compound	space group	functional	bulk modulus B [GPa]
AsNTi₂	R3m, no. 160	DFT-PBEsol	194
AuIn₂Sc₃	P4/mmm, no. 123	DFT-PBEsol	82
PtV₇	I4/mmm, no. 139	MACE-MPA-0 (machine-learned potential)	212
Fe₄GeSi₇	Imm2, no. 44	DFT (r2SCAN)	145
OsRuSe₂Te₂	C2, no. 5	PET-MAD-S 1.6 (machine-learned potential)	113
Au₈Ga₂Sc	P-1, no. 2	MACE-MPA-0 (machine-learned potential)	113
C₂PSiZr₄	P-6m2, no. 187	PET-OMat-S (machine-learned potential)	156
H₄In₄K₃RbSb₄	R3m, no. 160	PET-OMat-S (machine-learned potential)	20